PBE run on Ca2VTeO6 (C2/m) finished: ΔEf = -2.2 eV atom⁻¹
rev-vdW-DF2 run on Nb1 S1 Se3 Sn1 (P3m1, No. 156) finished: ΔEf = -0.5 eV atom⁻¹